First-principles data

Q: What does GGA-PBE give for Rb2CoBi2 in Cmcm, #63?
A: The unit cell dimension a is 7.800 Å, the cell parameter along the b axis is 15.31 Å and the lattice parameter c is 6.329 Å.

Task: estimate the RPBE result for TaRuCu2 in P4/mmm, #123.
Answer: calculated bandgap energy 0.00 eV

Q: What does GGA-PBE give for BaTiGe in P4/nmm, #129?
A: The electronic density of states near the Fermi level (within about 0.2 eV) is 1.406 states/eV per atom.

Task: estimate the PBE+U result for Rb4SrMn3F12 in R-3m.
Answer: volume per atom 18.9 Å³ per atom